DFT results

4H-silicon carbide, diffusion of Si-site Al via Si vacancies, path: the lowest for long-range travel within one plane, charge -1; HSE06 hybrid DFT (remark: a rival form or path lies close; the pair may not be bound; not checked against measurements); migration volume (positive if pressure raises the barrier) 10.9 Å3
silicon, Pd interstitial migration, path: the lowest for long-range travel, charge 0; GGA-PBEsol (remark: the same calculation in r2SCAN missed its lab check); migration volume (positive if pressure raises the barrier) 5.2 Å3; dE_m/dε for in-plane biaxial strain, (001) plane (ε > 0 in tension) -36 meV/%; lower limit over orientations of the slope of hopping barrier versus tensile strain, uniaxial loading along [110] -26 meV/%; upper limit over orientations of the slope of hopping barrier versus tensile strain, uniaxial loading along [110] -8 meV/%
monoclinic hafnium oxide [P21/c], diffusion of Hf-site Si via Hf vacancies, path: the lowest for long-range travel along one line, charge -4; GGA-PBEsol (remark: a rival form or path lies close; not checked against measurements); migration volume (positive if pressure raises the barrier) -14.5 Å3; dE_m/dε for in-plane biaxial strain, (001) plane (ε > 0 in tension) 156 meV/%; strain coefficient of the migration energy under uniaxial tension along [100] 5 meV/%